## a-InGaZnO4 at a low density of 5.24 g/cm³, O atom (bonded to 1 In and 2 Ga; 2.95 Å from the defect) at an O vacancy holding one H (charge +1; as H on metal; the missing O was bonded to 1 In, 1 Ga and 1 Zn; nearest metals Ga at 1.6 Å, Zn at 2.1 Å, In at 2.5 Å, Zn at 3.0 Å and In at 3.6 Å)
LAK on r²SCAN geometries results
remark: such values missed their lab check; a learned potential made the glass
¹⁷O C_Q: 5.62 MHz